PbZn5SeTe5 (P3m1) by PBEsol => calculated smallest direct gap 0.186 eV
TiLa2PbO6 (R-3) by r2SCAN => density 6.974 g/cm³, mean distance to the nearest neighbour 2.108 Å, lattice constant a 6.089 Å, lattice constant c 13.99 Å, mean distance from the Pb site to its 6 nearest neighbours 2.498 Å
spinel Al2CdO4 (Fd-3m) by PBE => shear modulus (Hill average) 68.22 GPa, Young's modulus (Hill average) 181.0 GPa, elastic constant C11 225.7 GPa, elastic constant C12 148.5 GPa, elastic constant C44 99.82 GPa
In2NAs (P3m1) by LDA => lowest optical phonon at the zone centre (negative if imaginary) 48.34 cm⁻¹
Nb2YLaO8 (P2), -0.75% biaxial strain in the (100) plane by r2SCAN => lattice constant a 5.228 Å, lattice constant b 5.534 Å, lattice constant c 5.369 Å, density 5.821 g/cm³, mean distance to the nearest neighbour 1.981 Å, shortest distance from Nb to its first shell of neighbours 1.852 Å
Ta2NbSi6 (C222), -1% biaxial strain in the (001) plane by PBE => volume 14.4 Å³ per atom
cubic MoBaO3, at 4 GPa by PBEsol => volume 12.7 Å³ per atom
ordered Hg0.5Mg0.5S (P4/mmm) by PBEsol => density 6.247 g/cm³, mean distance to the nearest neighbour 2.674 Å, lattice constant a 3.782 Å, lattice constant c 5.371 Å, mean distance from the Mg site to its 6 nearest neighbours 2.678 Å